Simulation summary

isolated O adatom on Pt(111) / r2SCAN+rVV10 (remark: the program warned about an electronic state) / distance to the closest Pt atom at the transition state for the easiest surface hop 1.96 angstrom / Δz from the clean surface's topmost atom, at the saddle point of the hop with the lowest activation energy 1.38 angstrom / Bader charge at the saddle point of the lowest-barrier hop -0.70 e / abs(μ_spin) on the adatom (Hirshfeld, easiest-hop saddle) 0.00 Bohr magnetons
gas-phase reaction [BCl2(OtBu)]2 → 2 BCl2(OtBu) / ωB97M-V//PBE0-D3(BJ) (remark: not checked against measurements) / dissociation enthalpy at 298 K 53.5 kJ/mol / reaction Gibbs free energy at 298 K and 1 bar -15 kJ/mol / reaction Gibbs free energy at 500 K and 1 bar -62 kJ/mol / reaction Gibbs free energy at 700 K and 1 bar -107 kJ/mol
H/Ru(0001) (1 ML, fcc hollow), C atom (in C4H10AlO; bonded to 3 H and Al) of reacted AlMe2(OiPr) (split into C4H10AlO (on Ru) and CH4 (with H from the slab, with no bond to the surface)), surface coverage 0.99 nm⁻² / PBEsol ΔSCF on r2SCAN+rVV10 geometries (remark: not checked against measurements; other products may be lower) / C 1s binding energy shift relative to C bonded to 3 H and Al in gas-phase dimethylaluminum isopropoxide, after adding the work function of the adsorbate-free surface -1.28 eV
reaction cyclo[CH(Si)CHCHCHCH]* → (Cp)* + Si* on Si-terminated NbSi2(10-12) / RPBE//rev-vdW-DF2 (remark: the barrier may be too low, as DFT didn't follow the whole path) / barrier height from the adsorbed reactant to the transition state 1.11 eV
dissociation of adsorbed MoOBr into adsorbed MoO and Br on Mo(110) / rev-vdW-DF2 (remark: this method missed its lab check) / barrier height from the adsorbed reactant to the transition state 0.31 eV
lanthanum and niobium co-doped HfO₂, monoclinic P21/c polymorph, 6.25% and 6.25% of cation sites respectively, +2% biaxial strain relative to the polar phase's (001) plane, lowest-energy orientation for this phase, one Hf₂₈La₂Nb₂O₆₄ SQS cell / r2SCAN (remark: not checked against measurements) / min(apc, bpc, cpc) 5.159 angstrom / intermediate edge length of the pseudocubic cell 5.172 angstrom / longest pseudocubic lattice parameter 5.382 angstrom
pristine W(110), reaction Hf(NMe2)4 → C8H23HfN4* + H* (by C-H scission; Hf(NMe2)4 = tetrakis(dimethylamido)hafnium) at a full inhibitor layer of (diethylamino)trimethylsilane (bound by SiMe3(NEt2) → SiC7H18N* + ½ H2; 2.0 per nm²), supercell area of 1.48 nm² / r2SCAN+rVV10 (remark: an unconfirmed saddle; the inhibitors move aside, over an unknown barrier) / transition-state C–H distance (reacting atoms) 1.60 angstrom / transition-state H–W distance (reacting atoms) 2.08 angstrom / transition-state C–W distance (reacting atoms) 2.35 angstrom
monoclinic (P21/c) Hf0.5Zr0.5O2 with Y on 6.25% of the cation sites and compensating vacancies on 1.56% of the O sites, clamped to the polar phase's (001) plane at 0% biaxial strain, in its own lowest orientation, one quasi-random Hf15Zr15Y2O63 cell / r2SCAN+rVV10 / mass per unit volume 7.795 g/cm³ / effective polar phonon wavenumber 347 cm^-1
Nb, substitutional gallium / PBEsol (remark: this method missed its lab check) / trace of the relaxation volume tensor -3.1 Å3
the fcc Au(111) / hcp Ru(0001) junction, listed from the bottom up, matched at 13:16 surface cells, strained by up to 1.4%, each crystal's close-packed rows turned from the last one's by 14° / r2SCAN (remark: an idealized interface) / Au–Ru interlayer distance (Au below, Ru above) 2.41 angstrom / minimum Au–Ru separation between the underlying Au and the overlying Ru 2.65 angstrom
HfSiO4 (I41/amd), N on O's site next to interstitial H, charge -1, spin 1/2, about C1 symmetry, nucleus: O with 1 Si at 1.61 Å and 2 Hf at 2.18 Å, 2.18 Å from the atom with the most spin / HSE06 (remark: this charge is never the stable one; the sign means little, as η is near 1) / ¹⁷O quadrupolar coupling constant CQ -2.73 MHz / asymmetry of the EFG tensor 1
AlFI(ads) → AlF(ads) + I(ads) on Al-terminated γ-TiAl(110) / r2SCAN+rVV10//rev-vdW-DF2 (remark: the same calculation in rev-vdW-DF2 missed its lab check; the slab's lower magnetic state isn't used) / barrier height from the adsorbed reactant to the transition state 0.33 eV